Within DFT (PBEsol), Ge₃Ni₃PtSi [Pm] (-2.4% equibiaxial strain in (001)) is found to have a unit cell dimension a of 5.243 Å, a b of 3.396 Å, a unit-cell parameter c of 5.991 Å, a ρ of 9.608 g cm⁻³, an average nearest-neighbor distance ⟨dNN⟩ of 2.332 Å and a minimum first-shell distance around Ge of 2.285 Å. Within r2SCAN+rVV10, Li3VNi3O8 [R-3m] is found to have an electronic density of states near the Fermi level (within about 0.4 eV) of 0.352 states/eV per atom, a spin polarization around the Fermi energy of 98.34 % and a largest single-site spin moment (m_max) of 1.147 Bohr magnetons. Hg6Sn2Se7Te [Pm] was studied in PET-OMAD-S (machine-learned potential), where its formation energy per atom equals -0.21 eV/atom. Within BLYP, O₆Sc₂TiY [R32] is found to have a largest single-site spin moment (m_max) of 0.888 Bohr magnetons. MoO₁₂Re₂W [P4mm] (-0.8% equibiaxial strain in (001)) was studied in CHGNet 0.3.0 (machine-learned potential), where its average volume per atom equals 13.8 Å3/atom. BiSb₃Te₆ [R3m] (biaxially strained by -4.5% in the (0001) plane, cell otherwise fixed) was studied in PBE+D3(BJ), where its E(ε) − E(0) equals 46.25 meV/atom and its ⟨σ∥⟩ (tension positive) equals -5.121 GPa. BiRuAl2O6 [R3] was studied in DFT (PBE), where its net magnetization equals 0.10 μ_B/atom. Within DFT (PBEsol), B₂CoNi [P2₁/m] is found to have an average volume per atom of 7.7 Å3/atom. Pt₃Ru₅ [P6̄m2] (-1% equibiaxial strain in (0001)) was studied in MACE-MPA-0 (machine-learned potential), where its average volume per atom equals 14.4 Å3/atom. Within HSE06@PBE, P₂S₆Zr [Fdd2] (biaxially strained by +2.4% in the (100) plane, cell otherwise fixed) is found to have a computed Eg of 3.12 eV. MnFe7B4 [Cmm2] was studied in revTPSS, where its net magnetization equals 1.22 μ_B/atom. In experiments on unstrained LiNbO3 (R3c), the smallest direct gap is 4.3 eV (single crystal, 298 K, direct transition). Within HSE06@PBE, ilmenite-type lithium niobate (+2.4% equibiaxial strain in (0001)) is found to have a computed lowest direct bandgap of 5.846 eV.